Calculated properties

## hexagonal CoGa₂Hf₆ (No. 189), (213̄0) slab
r²SCAN results
γ_surf: 1.97 J m-2

## cubic BSc₃Sn (No. 221)
HSE results
bulk modulus K at the HSE06 level: 90 GPa
shear modulus (HSE06): 79 GPa
Young's modulus calculated with HSE06: 183 GPa

## chalcopyrite-type CuN₂P
r2SCANh results
volume per atom: 9.5 Å³ per atom

## monoclinic BaNaPS₄ (No. 11), (011) slab
r2SCAN+rVV10 results
ionization potential (IP): 5.35 eV